Calculated properties

Formula	Symmetry	Case	Method	Remark	Result
AlCl3(ads) on NiAl(100) with Al termination	-	-	optB88-vdW//rev-vdW-DF2	the same calculation in rev-vdW-DF2 missed its lab check on binding energies	harmonic free energy of adsorption at 10 Pa (200 °C) -1.55 eV; harmonic free energy of adsorption at 10 Pa (300 °C) -1.31 eV; harmonic free energy of adsorption at 10 Pa (400 °C) -1.06 eV
cubic BAs	-	Bi replacing B, spin-polarized, total moment 1 μB at charge state +1 and 0 μB at charge state 0	DFT (r2SCAN)	such values missed their lab check	emission width at 0 K (electron capture at charge +1) 0.04 eV; emission width at 0 K (hole capture at charge 0) 0.10 eV
the reaction WF6* → WF5* + F* on Si-terminated tetragonal WSi2(112) precovered with 4.8 I per nm²	-	1.24 nm² cell	RPBE//rev-vdW-DF2	the surface itself rearranges; the layer rearranges into a higher form than its reference, and a lower one may exist; the barrier may be far too high, as the top wasn't joined to the reactant; no saddle, as the path falls straight to the products	energy of the proposed path's top relative to the gas-phase reactant 1.74 eV
H3O⁺-mediated In–As bond hydrolysis in In(OH)2(H2O)–AsH2 (InAs cluster model) in aqueous solution	-	6 more waters included explicitly, 1 mol dm⁻³ etchant, proceeds by hydrolysis	r2SCAN-D4/SMD//B3LYP-D4	this method missed its lab check; the vibrations don't confirm a saddle; includes the metal's uptake of water; the metal may hold too few waters	Gibbs energy of the second transition state relative to the separated reactants (In-As breaks, 25 °C) 2.0 kJ/mol
bilayer of GaSe-type Ga2SSe (Se-Ga-Ga-S from the bottom) on SnS2 with its upper layer shifted 7/12 of the cell's long diagonal from AbC CbbC stacking	-	letters read from the bottom, capitals for anions, all layers strained to one lattice, AbC AccA stacking at 1/3	r2SCAN+rVV10	not checked against measurements	energy relative to AbC AccA stacking 13.33 meV per unit cell; interlayer spacing between the facing atomic planes 3.286 Å; electrostatic potential step (vacuum above minus below) -194.1 mV
clean Ta(110) surface	-	C atom (in C2H5Al; bonded to 3 H and Al) of reacted AlMe2Cl (split into C2H5Al (on Ta), H (on Ta) and Cl (on Ta)), adsorbed at a surface density of 0.81 × 10¹⁴ per cm²	RPBE ΔSCF on r2SCAN+rVV10 geometries	its lab check passed, but had no case like this; other products may be lower; a charge-transfer final state, so the main line may lie higher	core-level C 1s binding energy (from the Fermi level, calibrated to one measured line) 283.63 eV
cubic intermetallic RuAl	Pm-3m	substitutional Si on the Ru site at the [001](110) unstable stacking fault	RPBE on r2SCAN geometries	not checked against measurements; the straight path's top, though a path that relaxes sideways is lower	segregation energy (on the site nearest the fault plane, negative if bound) -0.072 eV; segregation energy (on the site near the fault that is lowest in r2SCAN, but not in this method, negative if bound) -0.015 eV
Cr(CO)6 adsorbed on bare monoclinic ZrO2(-111)	-	coverage 0.75 per nm², intact	r2SCAN+rVV10	-	shortest bond from adsorbate O to surface Zr 2.20 Å; shortest bond from adsorbate C to surface O 1.33 Å; largest change in Cr-C bond length on adsorption 0.161 Å; largest change in C-O bond length on adsorption 0.128 Å
reaction Ir(CH2CHCHCH2)(Cp)* → Ir(cyclo[CCHCHCHCH])(CH2CHCHCH2)* + H* on Ir(211)	-	-	harmonic transition-state theory on r2SCAN+rVV10//rev-vdW-DF2	the same calculation in rev-vdW-DF2 missed its lab check on barriers; an adsorbate's ring lies on the surface, and has nearly left its metal	log10 of the backward rate constant in s⁻¹ (300 °C, per site at unit coverages) -7.3
silicon-rich a-SiN:H ([H] = 13 at.%, cell composition Si52N56H16)	-	reaction Si-H + H2 → Si-H + H2 of one molecule with one Si-H bond, at one 1.49 Å bond picked for a low transition state, with the attacked Si bonded to 1 H, 2 N and 1 Si, and the leaving H to 1 Si	r2SCAN on r2SCAN+rVV10 geometries	not checked against measurements; the glass is a bond-switching model	energy of the molecule beside the bond before it reacts (relative to the free gas and the empty glass) 0.00 eV
the reaction MoH2Cp2* → MoH2(Cp)* + (Cp)* on Si-terminated tetragonal MoSi2(112) precovered with 19.4 Mo per nm²	-	1.65 nm² cell	optB88-vdW//rev-vdW-DF2	the same calculation in rev-vdW-DF2 missed its lab check on clean surfaces' barriers; the surface itself rearranges; the clean surface's value is doubtful; DFT didn't follow the whole path	energy of the transition state less that on the clean surface, both relative to the gas -3.60 eV
c-BN	-	N antisite on the B site, charge +1, spin 1/2, about C3v symmetry, nucleus: N with 4 B at 1.55 to 1.57 Å, 2.4 Å from the atom with the most spin, mean of 3 alike	r2SCAN on HSE06 geometries	-	quadrupole coupling eQVzz/h of ¹⁴N -0.17 MHz; net spin on the atom (in its Voronoi cell) 0.023 electrons
diamond-cubic Ge	Fd-3m	Sn on Ge's site next to a vacancy of Ge, in its lowest form at each charge	hybrid DFT (HSE06)	-	change in formation energy at a hydrostatic volume change of -1.5% (charge -2, Fermi level at the valence band top) -108 meV; change in formation energy at a hydrostatic volume change of +1.5% (charge -2, Fermi level at the valence band top) 94 meV; change in formation energy at -2% biaxial strain in the (001) plane in the most favourable orientation (charge -2, Fermi level at the valence band top) -438 meV; change in formation energy at +2% biaxial strain in the (001) plane in the most favourable orientation (charge -2, Fermi level at the valence band top) -234 meV; change in formation energy at -1% strain under uniaxial stress along [110] in the most favourable orientation (charge -2, Fermi level at the valence band top) -265 meV; change in formation energy at +1% strain under uniaxial stress along [110] in the most favourable orientation (charge -2, Fermi level at the valence band top) -122 meV
(101) surface of α-cristobalite SiO2 with 4.9 Q³ silanols/nm²	-	band of the C-C stretch of CH bonded to two C and Hf (the lower in wavenumber of 2 such; 2 modes per cell) at the reacting site before the step O-Hf(C5H5)2Cl* + H2O → O-Hf(C5H5)2(OH)* + HCl (earlier: HfCp2Cl2 binds at O-H and loses Cl as HCl), cell covering 1.6 square nanometres	DFT (PBEsol)	such values missed their lab check in r2SCAN+rVV10	harmonic wavenumber (intensity-weighted mean) 1139 cm-1
In_Hf near the a-HfO2/a-InGa3Zn2O8 interface	-	2.2 Å deep in the a-HfO2 layer measured from interface 2, bonded to 6 O	hybrid DFT (HSE06)	one site in one model	net spin moment (charge state -1) 0.00 μB; length of the In atom's shortest bond, to O (charge state -1) 2.030 Å; intrinsic atomic orbital (IAO) charge of the In atom (charge state -1) 1.21 e
short-circuited SrNbO3(001)/wurtzite GaN(0001)/SrNbO3(001) capacitor with SrO-terminated electrodes	-	single-domain ferroelectric 8 cation planes thick, misfit taken up by straining cubic perovskite SrNbO3, abrupt interfaces	r2SCAN+rVV10	this method missed its lab check; an electrode reconstructed; carriers spilled into the film in r2SCAN+rVV10, so barriers and fields reflect a pinned band edge, not the interface; includes any change in the interface's bonding	change in the electron barrier on polarization switching (pointing away from the electrode minus toward it) 2.79 eV; effective screening length 0.105 Å
O-vacancy defect near the HfO2(100) (orthorhombic)/Al2O3 (amorphous) interface	-	depth 5.9 Å in o-HfO2 (from interface 1), 3-fold Hf-coordinated site	TASK	one site in one model; the defect moves or rebonds away from this site; the same calculation in HSE06 missed its lab check	transition level above valence band of orthorhombic HfO2 (+2/0) 4.47 eV
Si(100)-(2×1), with one H on each dimer atom	-	reaction Si-H* + WCl5 → Si-WCl4* + HCl (ligand exchange on a hydrogen-ended surface), 1.18 nm² cell	HSE06-D3(BJ)//r2SCAN+rVV10	its k-points omit Γ, so the gap may be too wide	lowest unoccupied level of the slab (after the step, with any gaseous product gone, relative to vacuum) -4.61 eV
gas-phase ion-pair formation e⁻ + W(CO)4(py) → W(CO)3(py)⁻ + CO⁺ + e⁻	-	py: pyridine	PBE0-D3(BJ)//ωB97X-D3(BJ)	not checked against measurements	thermochemical threshold energy at 0 K 14.09 eV
Mo(110)–amorphous Al2O3–Mo(110) junction with O added at an areal density of 6.2 nm⁻²	-	O atom (bonded to 3 Al at 1.76 to 1.83 Å; 2.5 Å from the defect's centre; 3.3 Å into the amorphous Al2O3 from the electrode's outer plane) at an O vacancy (3.7 Å into the amorphous Al2O3 from the electrode's outer plane) in a stack	PBEsol ΔSCF on r2SCAN geometries	atoms' shifts narrowly missed their lab check; one small model of the interface; the stack has a lower, rebuilt form	core-level O 1s binding-energy shift (relative to the same atom without the defect) -0.14 eV; initial-state part of the O 1s shift (relative to the same atom without the defect) 0.14 eV; final-state (screening) part of the O 1s shift (relative to the same atom without the defect) -0.28 eV
rhombohedral BaTiO3	-	Ru replacing Ba	DFT (r2SCAN)	the spin is unsure	unpaired electrons (charge +4) 0.0; unpaired electrons (charge +2) 2; unpaired electrons (charge +1) 1; unpaired electrons (charge 0) 0.0; unpaired electrons (charge -1) 1; unpaired electrons (charge -2) 0.0
reaction Cu(P(CH3)3)(Cp)* → Cu(Cp)* + P(CH3)3* on Al-terminated θ-CuAl2(001) precovered with 15.9 Al per nm²	-	1.83 nm² of surface per periodic cell	r2SCAN+rVV10//rev-vdW-DF2	the same calculation in rev-vdW-DF2 missed its lab check on clean surfaces' barriers	energy of the transition state relative to the gas-phase reactant -1.54 eV; energy of the transition state less that on the clean surface, both relative to the gas -0.15 eV
In-Zn-O in the amorphous phase (In:Zn at. ratio 1:2)	-	10 non-hydroxyl O atoms (those within 4 Å of the defect) at interstitial H (charge -1; as a hydroxyl; nearest metals Zn at 2.5 Å, Zn at 2.6 Å, Zn at 2.7 Å, Zn at 2.8 Å and Zn at 2.9 Å)	DFT (r2SCAN)	not checked against measurements; a learned potential made the glass; it may ionize in a larger cell; metals trap two of the electrons, and in HSE06 such forms are almost never as stable as charge +1; includes a lasting rearrangement of the glass; without the cell's charged background, about 0.2 eV higher per unit of positive charge	mean initial-state O 1s binding-energy shift (relative to the same atoms without the defect) 0.02 eV
Si vacancy close to the SiO2/strained Si0.75Ge0.25(110) interface (in-plane lattice constant of Si)	-	in the Si0.75Ge0.25, 2.9 Å away from interface 1	hybrid DFT (HSE06)	one site in one model; a metastable level; includes a wider rearrangement of the stack; the carrier is trapped on other atoms nearby; its rebonding leaves an atom further out short of a bond; this method missed its lab check	transition level above valence band of Si0.75Ge0.25 (0/-1) 0.78 eV
a single Cu adatom at an A step (with a square microfacet) of Re(0001)	-	-	RPBE	the same calculation in r2SCAN+rVV10 missed its lab check on metal adatoms	adsorption energy at the step's foot, from the free atom (negative if bound) -3.478 eV
first TS on the Ta–O cleavage pathway for F⁻ attack on the Ta2O5 model cluster TaO(OH)2-OTaO(OH)2 in aqueous solution	-	3 further explicit waters, etchant at 1 mol/L, a path on which the metal first binds the new group; at this point: Ta-F forms	ωB97M-V/SMD//B3LYP-D4	-	Ta-O Wiberg bond order (bond to the leaving group) 0.68; Ta-F Wiberg bond order (forming bond) 0.04
CdTe	F-43m	in shear on (110) along [001], other stresses relaxed	RPBE	-	true shear stress (at 31.5% shear strain) 1.03 GPa
Ni adatom on freestanding monolayer 2H-WSe2 under 4% biaxial tensile strain	-	-	rev-vdW-DF2	the same atoms are lower as another defect; not checked against measurements	binding energy of the free neutral atom to the sheet (positive if bound) 2.99 eV
Ti72Al18C10 with an amorphous structure	-	liquid-quenched	r2SCAN on PBEsol geometries	a learned potential made the glass	density of states at the Fermi level 0.96 states/(eV atom)
hydroxylated monoclinic HfO2(-111), with 2.3 terminal OH and 2.3 bridging OH per nm²	-	band of the O-H stretch of hydrogen-bonded OH bonded to two Hf (the 2nd highest in wavenumber of 3 such; one mode per cell) at the reacting site after the step O-H* + TiCl4 → O-TiCl3* + HCl, 1.3 nm² cell	r2SCAN+rVV10	such values missed their lab check in r2SCAN+rVV10; the product may have lower forms	harmonic wavenumber 3253 cm-1; harmonic wavenumber with D in place of H 2371 cm-1
clean (0001) surface of β-Si3N4	-	O atom (in C5MoO5; bonded to C, and to Si of the surface; O-C 1.35 Å, O-surface Si 1.66 Å) of reacted Mo(CO)6 (split into C5MoO5 (on N and Si) and CO (on N and Si)), adsorbed at a surface density of 0.67 × 10¹⁴ per cm²	r2SCAN on r2SCAN+rVV10 geometries	the surface is metastable, as it has a lower form; other products may be lower	Bader charge of O (ground state) -1.38 e; Bader charge of O (with the core hole, counting its charge) -0.80 e; adsorbate's gain of Bader electrons with the core hole (which overstates the charge transfer) 0.33
rhombohedral zinc indium gallium oxide (ZnInGaO4)	R3m	interstitial Co atom	r2SCAN with HSE06 band edges	a lower state may be missing; less sure for a partly filled d or f shell; the host's gap may be too narrow	transition level above valence band (+2/+1) 2.48 eV; transition level below conduction band (+2/+1) 0.55 eV